Computed values

DFT-r2SCAN run on Ag3Au4Zn2 in C2/m finished: reflectivity for light of wavelength 450 nm = 58 %, reflectivity for light of wavelength 550 nm = 84 %, reflectivity for light of wavelength 633 nm = 89 %, reflectivity for light of wavelength 650 nm = 90 %
DFT-r2SCAN run on BaPt3Al5 in Cmcm finished: reflectivity for light of wavelength 450 nm = 40 %, reflectivity for light of wavelength 550 nm = 52 %, reflectivity for light of wavelength 633 nm = 66 %, reflectivity for light of wavelength 650 nm = 67 %